Simulation summary

At the PBEsol level, a (111) superlattice of perovskite BaTiO3 and CaTiO3 (2 and 2 cation planes in turn, stress-free) (remark: not checked against measurements) shows a ΔE vs. 0.5 BaTiO3 (perovskite) + 0.5 CaTiO3 (perovskite) of 155.5 meV per formula unit.